{"formula": "LaScGe", "sg": "I4/mmm", "case": "(100) surface, 8.6 Å film", "xc": "PBEsol", "vacuum work function [eV]": 3.00}
{"formula": "tetragonal Co₂ZrSi₂(100) surface", "sg": "I4/mmm", "case": "5.6 Å film", "xc": "PBEsol", "vacuum work function [eV]": 4.57}
{"formula": "CoRu", "case": "film with its surfaces parallel to the (001) planes, about 12 Å thick, with Al for the outermost Ru", "xc": "PBEsol", "vacuum work function [eV]": 4.73}
{"formula": "ZrTiN2", "sg": "P-6m2", "case": "(11-20) surface, 7.7 Å film", "xc": "PBE", "vacuum work function [eV]": 3.60}
{"formula": "hexagonal ordered W₀.₂₅Mo₀.₇₅N(112̄0) surface", "sg": "P6̄m2", "case": "5.7 Å film", "xc": "PBE", "vacuum work function [eV]": 4.24}
{"formula": "hexagonal close-packed lanthanum(0001) surface", "case": "6.0 Å film", "observed": "La (A3 (hexagonal), P63/mmc): work function 3.3 eV (thermionic emission)", "xc": "LDA", "vacuum work function [eV]": 3.57}
{"formula": "monoclinic IrPtSi₂(010) surface", "sg": "P2₁/m", "case": "7.2 Å film", "xc": "PBE", "vacuum work function [eV]": 4.84}
{"formula": "MoSTe", "sg": "R3m", "case": "sheet, 2 layers", "xc": "rVV10", "remark": "doubtful", "vacuum work function [eV]": 5.88}
{"formula": "hexagonal CaEu(112̄0) surface", "sg": "P6̄m2", "case": "9.7 Å film", "xc": "PBE", "vacuum work function [eV]": 2.68}
{"formula": "InBiPCl", "sg": "R3m", "case": "sheet, 2 layers", "xc": "LDA", "remark": "doubtful", "vacuum work function [eV]": 5.71}
{"formula": "alpha-tungsten disilicide(001) surface", "case": "15.6 Å film", "observed": "WSi2 (I4/mmm): work function 4.7 eV (approximate mid-value of reported values)", "xc": "r2SCAN+SOC", "vacuum work function [eV]": 4.64}
{"formula": "InPb4Te5", "sg": "I4/mmm", "case": "(110) surface, 12.8 Å film", "xc": "PBEsol", "vacuum work function [eV]": 4.21}
{"formula": "PdAl", "case": "film with its surfaces parallel to the (001) planes, about 7 Å thick", "xc": "RPBE", "vacuum work function [eV]": 4.17}
{"formula": "monoclinic BaPSe₃(010) surface", "sg": "P2₁/c", "case": "4.1 Å film", "xc": "PW91", "vacuum work function [eV]": 4.45}
{"formula": "orthorhombic Ti₂HgSn(110) surface", "sg": "Pmmm", "case": "9.7 Å film", "xc": "LDA", "vacuum work function [eV]": 4.50}
{"formula": "TaSn₂S₅Se", "case": "two-dimensional structure", "xc": "PBE", "vacuum work function [eV]": 5.78}
{"formula": "monoclinic ordered WSe₀.₂₅Te₁.₇₅", "sg": "Pm", "case": "two-dimensional structure, 2 layers", "xc": "optB86b-vdW", "vacuum work function [eV]": 4.47}
{"formula": "orthorhombic IrPtGe₂(100) surface", "sg": "Pmn2₁", "case": "5.5 Å film", "xc": "r2SCAN", "vacuum work function [eV]": 4.78}
{"formula": "monoclinic TiTaSi₄(110) surface", "sg": "C2/m", "case": "6.8 Å film", "xc": "PBEsol", "vacuum work function [eV]": 3.72}
{"formula": "ScN", "case": "(110) film, about 10 Å thick, with Ti for the outermost Sc", "xc": "revPBE", "vacuum work function [eV]": 3.08}
{"formula": "rhombohedral Hf₂ZrCN(112̄0) surface", "sg": "R3m", "case": "6.5 Å film", "xc": "r2SCAN", "vacuum work function [eV]": 3.39}
{"formula": "FeB-type MnB", "sg": "Pnma", "case": "(001) surface, 6.1 Å film", "xc": "r2SCAN", "remark": "doubtful", "vacuum work function [eV]": 4.61}
{"formula": "C16 Zr₂Ni(101) surface", "sg": "I4/mcm", "case": "8.2 Å film", "xc": "PW91", "vacuum work function [eV]": 2.91}
{"formula": "tetragonal Fe₂CoNi(110) surface", "sg": "P4/mmm", "case": "6.1 Å film", "xc": "PBEsol", "remark": "doubtful: the cell's symmetry or starting geometry may have kept it from a lower structure", "vacuum work function [eV]": 4.95}
{"formula": "BiTaS2Se2", "sg": "Cm", "case": "sheet, 1 layer", "xc": "LDA", "vacuum work function [eV]": 5.76}
{"formula": "hexagonal WSn₂(0001) surface", "sg": "P6₂22", "case": "10.0 Å film", "xc": "HSEsol", "remark": "doubtful: the k-mesh, or the interpolation on it, may be too coarse", "vacuum work function [eV]": 4.15}
{"formula": "fcc tin(110) surface", "case": "5.1 Å film", "observed": "Sn (β (white), I41/amd): work function 4.42 eV (photoelectric)", "xc": "r2SCAN", "vacuum work function [eV]": 4.31}
{"formula": "CrB-type tantalum monoboride(001) surface", "case": "7.9 Å film", "observed": "TaB (Cmcm): work function 2.89 eV", "xc": "PBEsol", "vacuum work function [eV]": 3.73}
{"formula": "hexagonal Li₂Pt(112̄0) surface", "sg": "P6/mmm", "case": "8.3 Å film", "xc": "PBEsol", "vacuum work function [eV]": 3.45}
{"formula": "B20 PtAl(001) surface", "case": "7.4 Å film", "xc": "PBE", "vacuum work function [eV]": 4.55}
{"formula": "AgAl6", "sg": "R-3", "case": "(11-20) surface, 11.3 Å film", "xc": "PBEsol", "vacuum work function [eV]": 4.19}
{"formula": "tetragonal Ge₃C(100) surface", "sg": "P4̄m2", "case": "9.1 Å film", "xc": "PBEsol", "vacuum work function [eV]": 4.60}